Computed values

| compound | space group | system | functional | remark | defect formation energy [eV] |
|---|---|---|---|---|---|
| AlGa3N3P | P3m1 | neutral vacancy on the N sublattice (site 2 of 6), 48-atom supercell, elemental reference states | PET-OMat-S (machine-learned potential) | - | 4.63 |
| Ga4PtSr2Zn3 | P-4m2 | neutral vacancy on the Ga sublattice (site 1 of 3), 30-atom supercell, elemental reference states | HSE06 | doubtful: it includes the strain energy of another functional's geometry | 0.89 |
| CMoV | P3m1 | neutral vacancy on the Mo sublattice, 27-atom supercell, elemental reference states | r²SCAN | - | 3.50 |
| anatase-type O2Sn | - | neutral interstitial O, Sn-rich environment, 30 atoms per supercell | r²SCAN | - | 4.90 |